DFT results

## antifluorite K2PtCl6 in Fm-3m, (110) surface, 10.3 Å film
DFT-PBEsol results
electron affinity (EA): 5.1 eV

## orthorhombic CoFe₂(100) surface in Fmmm, #69, 7.1 Å film
DFT-PBE results
E_surf: 2.5 J/m²

## monoclinic Si₄CGe₃ in Cm, #8, neutral Cu interstitial (Cuᵢ), 32-atom cell
DFT (LDA) results
remark: doubtful: it relaxed to a cell whose proportions differ from the given one's by over 8%
density of states within about 0.4 eV of the Fermi energy: 0.130 states/eV per atom

## LiCr3O8 in Pnnm, neutral O interstitial, 48-atom cell
DFT-PBEsol results
remark: not the ground state
calculated largest Eg near the Fermi energy: 0.460 eV
calculated occupied-unoccupied gap: 0.460 eV

## rhombohedral LaN₃O₆ in R3m, #160, C at the N position (C_N), 16.7% C
DFT-HSE06 results
calculated largest Eg near the Fermi energy: 2.872 eV
calculated occupied-unoccupied gap: 2.872 eV
net spin magnetic moment per cell: 1 Bohr magnetons
largest atomic spin magnetic moment: 0.175 Bohr magnetons

## WIr3O8 in Immm, Bi substituting for Ir (site 1 of 2), 1 in 6
DFT (LDA) results
remark: doubtful: it includes the strain energy of another functional's geometry
energy of substitution: -0.3 eV

## monoclinic Zr₃HfSi₃Ge in Pm, #6
DFT-r2SCAN results
mean atomic volume: 18 Å³/atom

## cubic zinc sulphide
DFT-PBE results
calculated bandgap: 2.0 eV
measured: band gap 3.6 eV (β, 0 K)

## tetragonal Fe₂AsCl in P4mm, #99, 2D sheet, 2 layers
DFT (LDA) results
remark: doubtful
E_vac − EF: 5.3 eV

## hexagonal ordered InSe₀.₅S₀.₅ in P6₃mc, #186
HSE06@PBE results
calculated bandgap: 1.3 eV

## beta-magnesium chloride in P3̄m1, #164, 2D sheet, 2 layers
PBE0@PBE results
E_vac − E_VBM: 9.6 eV

## hexagonal lithium nitride in P6/mmm, #191, neutral vacant N site (Va_N), 32-atom cell
DFT-PBEsol results
average outward relaxation of the first-neighbor shell around the defect: 0.176 Å
max. displacement of host atoms: 1.050 Å